First-principles data

BaCa2Ge4 [Immm] was studied in DFT-r2SCAN, where its 5p orbital population per Ba atom (occupied states) equals 6.0, its Ba 5p-band center vs. EF (occupied states) equals -13.77 eV, its 4s orbital population per Ge atom (occupied states) equals 1.5, its Ge 4s-band center vs. EF (occupied states) equals -8.54 eV, its 4p orbital population per Ge atom (occupied states) equals 3.4 and its Ge 4p-band center vs. EF (occupied states) equals -2.66 eV. Within DFT-r2SCAN, EuVO2(SeO3)2 [P-1] is found to have a 5d orbital population per Eu atom (occupied states) of 1.1, a Eu 5d-band center vs. VBM (occupied states) of -3.34 eV, a 4f orbital population per Eu atom (occupied states) of 6.2, a Eu 4f-band center vs. VBM (occupied states) of -1.06 eV, a 3d orbital population per V atom (occupied states) of 2.9 and a V 3d-band center vs. VBM (occupied states) of -3.26 eV. TlSrFe2Cl8 [C2/m] was studied in r2SCAN+U+rVV10, where its 6s orbital population per Tl atom (occupied states) equals 2.0, its Tl 6s-band center vs. EF (occupied states) equals -3.97 eV, its 6p orbital population per Tl atom (occupied states) equals 0.7, its 3d orbital population per Fe atom (occupied states) equals 6.0, its Fe 3d-band center vs. EF (occupied states) equals -5.63 eV and its 3p orbital population per Cl atom (occupied states) equals 5.6. Within DFT-r2SCAN, Y10Sn4C3 [I4/mmm] is found to have a 4d orbital population per Y atom (occupied states) of 1.9, a 5s orbital population per Sn atom (occupied states) of 1.4, a Sn 5s-band center vs. EF (occupied states) of -7.65 eV, a 5p orbital population per Sn atom (occupied states) of 3.3, a Sn 5p-band center vs. EF (occupied states) of -2.27 eV and a 2p orbital population per C atom (occupied states) of 3.3.